DFT-HSE06 run on HfZrO4 [Pc], F on O's site next to Ti on Hf's site, an ordered alloy, in its lowest form at each charge (remark: the supercell may bias an open shell's anisotropy; not checked against measurements) finished: formation energy sensitivity to equibiaxial tensile strain in the (001) plane for the defect with charge 0, ∂E_form/∂ε = 32 meV/%, strain derivative of the defect formation energy under uniaxial tension along [100], charge state 0 = 10 meV/%
DFT-HSE06 run on ordered AlSb0.125As0.875 [F-43m, #216], Sc atom occupying an Al lattice site (Sc_Al), an ordered alloy, on the 16e site with 4 As neighbours at a mean 2.48 Å finished: only thermodynamically stable charge state = 0.00 e
optB88-vdW on rev-vdW-DF2 geometries run on bare Pd(111) surface, ordered monolayer of the phosphonic acid C12H27O3P (R-PO(OH)2 → RPO3H* + ½ H2, R = dodecyl), 3.81 molecules per nm², 1 per cell (remark: not checked against measurements; r2SCAN+rVV10's magnetism here may be an artefact; noisy by about 0.05 eV) finished: work function of the bare surface = 5.58 eV
r2SCAN+rVV10//rev-vdW-DF2 run on the reaction CH3CHCH2* → CH3CCH2* + H* on Si/Ti-terminated Ti5Si3(0001) (remark: the same calculation in rev-vdW-DF2 missed its lab check; run without spin, with rev-vdW-DF2's change with spin added; the program warned about an electronic state) finished: energy barrier for the surface reaction from the adsorbed initial state = 0.68 eV, apparent activation energy relative to the gas-phase reactant = -1.33 eV
DFT-r2SCAN run on amorphous InGaZnO4 generated with a cooling rate of 3 K/ps, Ga atom (bonded to 4 O; 2.72 Å from the defect) at an O vacancy (charge +2; the missing O was bonded to 3 Ga; nearest metals Ga at 1.6 Å, Ga at 2.1 Å, Ga at 2.7 Å, Ga at 2.7 Å and In at 3.2 Å) (remark: not checked against measurements; a learned potential made the glass; includes a lasting rearrangement of the glass; without the cell's charged background, about 0.2 eV higher per unit of positive charge; with the core hole its sign may differ) finished: Ga 1s binding energy shift in the initial-state approximation, relative to the Ga mean in the pristine film = -0.01 eV, Ga 1s BE shift (initial state only, same atom, defective minus pristine) = 0.03 eV
PBEsol on r2SCAN geometries run on molybdenum monophosphide (MoP) [P-6m2, #187], vacancy-assisted Ca migration, on Mo's site, paired with a vacancy of Mo (remark: not checked against measurements; a structure wasn't relaxed in its final electronic state; activation energies built on it missed their lab check) finished: migration barrier within the (001) plane = 4.11 eV, upper limit on the migration energy for diffusion in all three dimensions = 5.70 eV, highest saddle-point energy for solute jumps, relative to the most stable solute–vacancy pair = 1.41 eV
TASK run on N on Si's site near the interface of pseudomorphic Si0.75Ge0.25 on Si(001), 3.7 Å into the Si from interface 1, at a site bonded to 4 Si (remark: one site in one model; the same calculation in HSE06 missed its lab check) finished: effective electron correlation energy, U_eff, of the defect in charge state 0 = 0.63 eV
r2SCAN+rVV10 run on 4H-polytype SiC(000-1) with a single H on each top C atom, after it has adsorbed 6.1 HCl per nm², 0.98 nm² cell (remark: a rebuilt layer, which a real surface needn't reach; from a provisional projection; on the hexagonally stacked one of this polytype's two terraces) finished: bond-averaged ICOHP before surface treatment for the retained back bonds to carbon of a raised surface silicon atom binding 3 added Cl = -7.27 eV, ICOHP on the modified surface averaged over the intact backbonds to C neighbors of a raised surface Si bearing 3 added Cl = -7.30 eV
DFT-r2SCAN run on 2H-tungsten(IV) sulfide, C–C complex (C_S–C_S), 2H polytype, at the measured lattice, charge -2, D3h symmetry, atom: the other of the defect's two C, with 1 C and 3 W as neighbours finished: maximum eigenvalue of the atom's 3×3 on-site Hessian block (all other atoms frozen) = 22.8 eV/Å², on-site IFC (intermediate axis, other atoms fixed) = 22.4 eV/Å², on-site force constant along the softest direction (all other atoms fixed) = 14.3 eV/Å²
PBE0-D3(BJ)/SMD//B3LYP-D4 run on the aqueous cleavage of the Si-O bond of Si(OSiH3)(OH)2-OSiH3 (a cluster model of SiO2) by F⁻, 2 further explicit waters, etchant at 1 mol/L, associative path (remark: this method missed its lab check) finished: relative Gibbs energy of the pre-reactive complex (25 °C, separated reactants as zero) = 2.1 kJ mol⁻¹, G(TS1) − G(separated reactants) for Si–F formation at 25 °C = 25.4 kJ mol⁻¹, free energy ΔG of the reaction intermediate referenced to infinitely separated reactants (adduct, 25 °C) = 17.6 kJ mol⁻¹, ΔG of TS2 vs. separated reactants (Si–O cleavage, 25 °C) = 52.5 kJ mol⁻¹, relative free energy of the product complex (PC) at 25 °C, with the sum of the isolated reactants set to zero = 17.5 kJ mol⁻¹
rev-vdW-DF2 run on AlCl adsorbed on Al-terminated D023-ZrAl3(110) (remark: some starts fell apart, so it may be short-lived) finished: minimum Al-Al bond length between adsorbate and surface = 2.55 Å, d_Al–Cl of the adsorbed species = 2.14 Å
DFT-PBEsol run on anatase TiO2 with 3 B for Ti and 1 interstitial B in 16 formula units, lowest arrangement found, stress-free, space group P1, the ideal anatase cell's axes a ≤ b (remark: the same calculation in PBEsol on the r2SCAN+rVV10 structure missed its lab check) finished: high-frequency dielectric constant along a = 5.69, ion-clamped dielectric constant along b = 5.37, ε^∞_cc = 5.55